Simulation summary

h-BN (#194), complex formed by a B-on-N antisite and a N vacancy defect, at the measured lattice, charge 0, spin 1/2, about Cs symmetry, nucleus: B with 2 N at 1.44 to 1.47 Å and 1 B at 1.63 Å, 1.63 Å from the atom with the most spin by HSE -> quadrupole coupling eQVzz/h of ¹¹B 4.39 MHz, field-gradient asymmetry η 0.49, net spin on the atom (in its Voronoi cell) 0.059 electrons, net s spin on the atom (in its PAW sphere) -0.001 electrons, net p spin on the atom (in its PAW sphere) 0.019 electrons